Task: estimate the r2SCAN result for TiPd4Pt3 (Immm).
Answer: main component Vzz of the EFG tensor at Ti 1.24 ×10²¹ V/m², EFG asymmetry parameter η at the Ti site 0.12, Ti quadrupolar coupling magnitude 7.42 MHz and highest nuclear quadrupole resonance frequency of titanium 1.59 MHz

Q: What does r²SCAN+rVV10 give for HfSnSe₄ (C2/m)?
A: The main component Vzz of the EFG tensor at Hf is 7.20 ×10²¹ V/m², the EFG asymmetry parameter η at the Hf site is 0.68, the Hf quadrupolar coupling magnitude is 587 MHz, the highest nuclear quadrupole resonance frequency of hafnium is 120 MHz, the main component Vzz of the EFG tensor at Sn is 6.03 ×10²¹ V/m² and the EFG asymmetry parameter η at the Sn site is 0.19.

Task: estimate the r2SCAN result for LaRuAsN (P4/nmm).
Answer: main component Vzz of the EFG tensor at N 2.31 ×10²¹ V/m², EFG asymmetry parameter η at the N site 0.00, N quadrupolar coupling magnitude 1.14 MHz and highest nuclear quadrupole resonance frequency of nitrogen 0.855 MHz

Q: What does r2SCAN give for Pb₂AlSnS₅ (Cmc2₁)?
A: The main component Vzz of the EFG tensor at Al is -1.24 ×10²¹ V/m², the EFG asymmetry parameter η at the Al site is 0.63, the Al quadrupolar coupling magnitude is 4.41 MHz, the highest nuclear quadrupole resonance frequency of aluminum is 1.24 MHz, the main component Vzz of the EFG tensor at Sn is -1.48 ×10²¹ V/m² and the EFG asymmetry parameter η at the Sn site is 0.83.

Q: What does r²SCAN+rVV10 give for C₁₄H₁₀F₂N₂O₂ (P2₁/c)?
A: The main component Vzz of the EFG tensor at O is -14.5 ×10²¹ V/m², the EFG asymmetry parameter η at the O site is 0.42, the O quadrupolar coupling magnitude is 8.95 MHz, the highest nuclear quadrupole resonance frequency of oxygen is 2.60 MHz, the main component Vzz of the EFG tensor at N is -9.25 ×10²¹ V/m² and the EFG asymmetry parameter η at the N site is 0.90.

Q: What does r²SCAN+rVV10 give for C₁₄H₆Br₄F₄I₂N₆ (P1̄)?
A: The main component Vzz of the EFG tensor at I is 129 ×10²¹ V/m², the EFG asymmetry parameter η at the I site is 0.10, the I quadrupolar coupling magnitude is 2149 MHz and the highest nuclear quadrupole resonance frequency of iodine is 644 MHz.

Q: What does r2SCAN give for Sc₃Bi₂Se (Fddd)?
A: The main component Vzz of the EFG tensor at Se is -1.90 ×10²¹ V/m² and the EFG asymmetry parameter η at the Se site is 0.52.

Q: What does r2SCAN give for Y₅Sc₄Ga₄ (I4/m)?
A: The main component Vzz of the EFG tensor at Sc is 3.15 ×10²¹ V/m², the EFG asymmetry parameter η at the Sc site is 0.30, the Sc quadrupolar coupling magnitude is 16.8 MHz, the highest nuclear quadrupole resonance frequency of scandium is 3.56 MHz, the main component Vzz of the EFG tensor at Ga is 2.83 ×10²¹ V/m² and the EFG asymmetry parameter η at the Ga site is 0.66.

Q: What does r2SCAN give for ScHf6N8 (Fm-3m)?
A: The main component Vzz of the EFG tensor at Sc is 0.00 ×10²¹ V/m², the main component Vzz of the EFG tensor at Hf is 6.19 ×10²¹ V/m², the EFG asymmetry parameter η at the Hf site is 0.95, the Hf quadrupolar coupling magnitude is 504 MHz and the highest nuclear quadrupole resonance frequency of hafnium is 97.5 MHz.

Task: estimate the r2SCAN result for CaZnSi (Pnma).
Answer: main component Vzz of the EFG tensor at Ca 0.72 ×10²¹ V/m², EFG asymmetry parameter η at the Ca site 0.45, Ca quadrupolar coupling magnitude 0.706 MHz, highest nuclear quadrupole resonance frequency of calcium 0.148 MHz, main component Vzz of the EFG tensor at Zn 4.70 ×10²¹ V/m² and EFG asymmetry parameter η at the Zn site 0.00

Task: estimate the r2SCAN result for La₄CoInTe (Cmcm).
Answer: main component Vzz of the EFG tensor at Co -13.3 ×10²¹ V/m², EFG asymmetry parameter η at the Co site 0.02, Co quadrupolar coupling magnitude 135 MHz, highest nuclear quadrupole resonance frequency of cobalt 28.9 MHz, main component Vzz of the EFG tensor at In -1.33 ×10²¹ V/m² and EFG asymmetry parameter η at the In site 0.52

Task: estimate the r²SCAN+rVV10 result for C13H14BrNO (P21).
Answer: main component Vzz of the EFG tensor at O -13.8 ×10²¹ V/m², EFG asymmetry parameter η at the O site 0.25, O quadrupolar coupling magnitude 8.54 MHz, highest nuclear quadrupole resonance frequency of oxygen 2.53 MHz, main component Vzz of the EFG tensor at N -7.69 ×10²¹ V/m² and EFG asymmetry parameter η at the N site 0.13